Computed values

- Si(111), with one CH3 on each top Si atom, etch step (*Si)3Si(CH3) + HF(g) → (*Si)3SiF + CH4(g) (HF replacing CH3), 1.15 nm² cell: HSE06-D3(BJ)//r2SCAN+rVV10 (remark: r2SCAN+rVV10 missed its lab check on barriers) forward barrier from the adsorbed state 2.15 eV, TS energy relative to isolated reactants 2.01 eV, E_a,rev (from adsorbed products) 3.39 eV